ωB97X-D3(BJ) predicts that gaseous AlH2(iBu)⁺ (doublet, cation of: dihydrido(isobutyl)aluminium) has a distance between the central Al atom and a coordinating H atom of 1.559 Å, a distance between the central Al atom and a coordinating C atom of 2.185 Å, an angle between the Al–C and Al–H bonds of 107 degrees and a H–Al–H angle of 144 degrees.